First-principles data

## monoclinic InPN2O (Cm, #8)
WC results
effective mass of electrons: 0.45 m_e

## Ba4F4BrClI2 (I4mm)
DFT (PBE) results
effective mass of electrons: 0.50 m_e

## 2H-MoTe2 (P6_3/mmc, #194), 2D sheet, 2-layer slab
DFT (LDA) results
effective mass of electrons: 0.54 m_e

## monoclinic GeCSi2O8 (C2, #5)
DFT (PBEsol) results
effective mass of electrons: 0.73 m_e

## monoclinic SnPb2Mg3Se6 (C2/m, #12)
GLLB-SC results
remark: doubtful
effective mass of electrons: 0.29 m_e

## Y3Lu2AlO9 (P31m)
DFT (r2SCAN) results
remark: doubtful
effective mass of electrons: 1.65 m_e

## monoclinic Ga2TeSSe (Cc, #9)
DFT (PBE) results
effective mass of electrons: 0.15 m_e

## Cs2PO3F (Pnma)
DFT (r2SCAN) results
effective mass of electrons: 0.45 m_e

## rhombohedral InAlO3 (R3c, #161)
PBE+D3 results
effective mass of electrons: 0.27 m_e

## rhombohedral MgCd3SSe3 (R3m, #160)
DFT (PBEsol) results
effective mass of electrons: 0.10 m_e

## Sr2HfTiO6 (P4/mbm)
DFT (PBEsol) results
effective mass of electrons: 0.64 m_e

## trigonal ScGe2SbS5 (P3m1, #156), 2D sheet, 1 ML
optB88-vdW results
effective mass of electrons: 1.10 m_e

## YAl3F12 (Im-3m)
DFT (PBE) results
effective mass of electrons: 0.57 m_e

## rhombohedral CsRbPtCl3Br3 (R3m, #160)
r²SCAN+D3(BJ) results
effective mass of electrons: 0.81 m_e

## rhombohedral ScInAl2O6 (R3, #146)
DFT (PBE) results
effective mass of electrons: 0.40 m_e

## W2Mo2S5Te3 (Cm)
DFT (PBE) results
remark: doubtful
effective mass of electrons: 0.64 m_e